With G0W0@r2SCAN, we obtain for Sc$_{2}$HfAu$_{3}$ (P2$_{1}$/m, monoclinic) (start: r²SCAN) a Z(E$_{F}$) from r2SCAN-based G0W0 of 0.69, a Fermi-level band narrowing in r2SCAN-based single-shot GW of -8 % and an occupied quasiparticle bandwidth from one-shot GW on r2SCAN of 8.92 eV. With G0W0@r2SCAN, we obtain for SrOs2Si2 (I4/mmm) (start: r²SCAN) a Z(E$_{F}$) from r2SCAN-based G0W0 of 0.69, a Fermi-level band narrowing in r2SCAN-based single-shot GW of 6 % and an occupied quasiparticle bandwidth from one-shot GW on r2SCAN of 6.23 eV.